Calculated properties

Within rVV10, a nanosheet of HgPF6Br (space group P1) (1L nanosheet) (remark: doubtful) is found to have a conduction band minimum below the vacuum level of 7.60 eV. Ta3MoN4 (space group P2/m) was studied in DFT-r2SCAN, where its mean atomic volume equals 10.5 Å^3/atom. Within DFT-PBEsol, a neutral Sn-on-Te antisite (Sn_Te) (site 2 of 3) in ordered Sn0.8Ge0.2Te (space group C2/m) (30-atom supercell, referenced to the pure elements) (remark: doubtful) is found to have an E_f of 1.01 eV. Within DFT-HSE06, La2Cu2Ga (space group P4/mbm) is found to have a near-Fermi-level density of states (DOS, window half-width ≈ 0.4 eV) of 0.587 states/eV per atom. Within DFT (LDA), TaMn2Al (space group Fm-3m) is found to have a total magnetic moment per atom of 0.48 μB per atom. Sc8Se3S3 (space group C2/m) was studied in DFT-r2SCAN, where its formation energy per atom equals -1.65 eV atom⁻¹. ordered Sc3As2Te0.5S0.5 (space group C2/m) was studied in WC, where its near-Fermi-level density of states (DOS, window half-width ≈ 0.4 eV) equals 0.357 states/eV per atom. Within SevenNet-l3i5 (machine-learned potential), the (10-10) surface of Nb2CoAl3 (space group P63/mmc) (13.3-Å-thick slab) is found to have a surface energy γ of 1.71 J m⁻². Within DFT-HSE06, Sb on the Si site (Sb_Si) in Zr5Si3N (space group P63/mcm) (1/12 substitution) is found to have a near-Fermi-level density of states (DOS, window half-width ≈ 0.4 eV) of 0.315 states/eV per atom. Within DFT-HSE06, In2Al3As3Sb2 (space group I-4m2) is found to have a mean atomic volume of 27.6 Å^3/atom. Pd on the Pt site (Pd_Pt) in Hf2V3Pt (space group R-3m) (1/4 substitution) was studied in optB88-vdW (remark: doubtful: it includes the strain energy of another functional's geometry), where its ΔE_sub equals 1.28 eV. Within HISS, a neutral Co vacancy (V_Co) in monoclinic Sr2CoWO6 (40-atom simulation cell) (remark: doubtful: the result may owe much to the strain of another method's geometry) is found to have a total magnetization of the cell of 7 μB and a maximum local spin moment of 3.026 μB. The (100) surface of NiTa2O6 (space group P42/mnm) (9.5-Å-thick slab) was studied in r2SCAN+rVV10, where its maximum local spin moment equals 1.676 μB. Y5SbSe4 (space group C2/m) was studied in DFT-r2SCAN, where its near-Fermi-level density of states (DOS, window half-width ≈ 0.4 eV) equals 0.473 states/eV per atom. SrZrPt2 (space group P4/mmm) was studied in DFT-HSE06, where its near-Fermi-level density of states (DOS, window half-width ≈ 0.2 eV) equals 0.507 states/eV per atom and its average v_F equals 5.298 10⁵ m/s. Within vdW-DF-cx, the (001) surface of ε-Au3In (20.5-Å-thick slab) is found to have a near-Fermi-level density of states (DOS, window half-width ≈ 0.2 eV) of 0.304 states/eV per atom. Within SevenNet-0 (machine-learned potential), a neutral Ca-on-Al antisite (Ca_Al) in CaMg8Al4 (space group C2/m) (26-atom supercell, referenced to the pure elements) is found to have an E_f of 0.69 eV. Within DFT-PBEsol, Hf on the Zr site (Hf_Zr) in Tl2PbZrSe4 (space group C2/c) (1/4 substitution) is found to have a ΔE_sub of 0.09 eV. BaBi2O4 (space group R-3m) was studied in SevenNet-0+D3(BJ) (machine-learned potential), where its minimum optical phonon frequency ω_min at the Γ point (imaginary modes negative) equals 37.27 cm-1. A neutral W vacancy (Vac_W) (site 3 of 4) in V5W11 (space group P4/mmm) (32-atom simulation cell) was studied in DFT-r2SCAN, where its near-Fermi-level density of states (DOS, window half-width ≈ 0.4 eV) equals 0.639 states/eV per atom. Within vdW-DF2, Nb4AlC3 (space group P63/mmc) is found to have a near-Fermi-level density of states (DOS, window half-width ≈ 0.4 eV) of 0.332 states/eV per atom. Within DFT-PBEsol, MgCo6AsP3 (space group P-6m2) is found to have a near-Fermi-level density of states (DOS, window half-width ≈ 0.4 eV) of 0.612 states/eV per atom. Within DFT-r2SCAN, Ti3W5 (space group C2/m) is found to have a near-Fermi-level density of states (DOS, window half-width ≈ 0.4 eV) of 0.909 states/eV per atom. A (11-20)-oriented film of KZnP (thickness: approx. 10 Å, indexing: ordered cell) was studied in DFT-HSE06, where its E_vac − E_VBM equals 4.04 eV. Sn substituting for Ga in Ti2GaN (space group P63/mmc) (1 in 8) was studied in TM (remark: doubtful: it includes the strain energy of another functional's geometry), where its ΔE_sub equals 0.16 eV. Within DFT-r2SCAN, Ba2AuP (space group I4/mmm) is found to have a bulk modulus B_0 of 41 GPa. Within DFT-r2SCAN, SrPb4S5 (space group Immm) is found to have a calculated electronic band gap of 1.30 eV. ordered In0.5Al0.5As0.5Sb0.5 (space group Pmn21) was studied in DFT-HSE06, where its calculated lowest direct bandgap equals 1.066 eV. A neutral Cu vacancy in Pt2CuAl2 (space group P4/mbm) (30-atom cell) was studied in AM05, where its near-Fermi-level density of states (DOS, window half-width ≈ 0.4 eV) equals 0.246 states/eV per atom. Within DFT-PBEsol, a neutral Ge vacancy (V_Ge) (site 2 of 6) in ordered Ge0.75Si0.25 (space group P-1) (32-atom supercell, Si-rich conditions) (remark: doubtful: it relaxed to a cell whose proportions differ from the given one's by over 8%) is found to have an E_f of 2.26 eV. W on the Pt site (W_Pt) in L10 CoPt (space group P4/mmm) (1/16 substitution) was studied in DFT-r2SCAN, where its near-Fermi-level density of states (DOS, window half-width ≈ 0.4 eV) equals 0.872 states/eV per atom, its DOS spin polarization near E_F equals -56.13 %, its total magnetization of the cell equals 35.78 μB and its maximum local spin moment equals 2.140 μB. Within DFT-HSE06, ordered MgAl1.5Ga0.5Te4 (space group C2) is found to have a conduction-band effective mass of 0.45 m_e.